Simulation summary

r2SCAN predicts that the (001) surface of SrLa2SnO6 (P21/c) (9.0 Å film) has an ionization potential of 5.2 eV.
LDA predicts that BaAu₃Si (R3m) (remark: doubtful: it includes the strain energy of another functional's geometry) has a formation energy of -0.5 eV per atom.